Simulation summary

unsupported (101) nanosheet comprising 8 cationic layers of orthorhombic Pca21-ZrO2, polar c axis, -1.5% in-plane biaxial strain, 1 OH⁻ on the P+ face and 1 H⁺ on the P− face per 36 Å² by one-shot HSE06 on r2SCAN+rVV10 orbitals and geometries (remark: this method missed its lab check; sensitive to the arrangement of H; the k-mesh can miss a band edge) → ionisation energy (from the bulk band edge, polarization's positive face) 7.01 eV, ionisation energy (from the bulk band edge, polarization's negative face) 7.04 eV
a free-standing (010) film of 4 cation layers cut from polar orthorhombic (Pca21) HfO2, polar axis c, with 2 × (O replaced by 2 F) on each face per 26 Å² cell by r2SCAN+rVV10 (remark: not checked against measurements; it may have no barrier to the lower form; only metastable; the k-mesh can miss a band edge) → ionisation energy (face with the higher vacuum level) 9.94 eV, ionisation energy (face with the lower vacuum level) 7.63 eV, electron affinity (face with the higher vacuum level) 5.21 eV, electron affinity (face with the lower vacuum level) 2.90 eV, calculated band gap (counting any surface states) 4.7 eV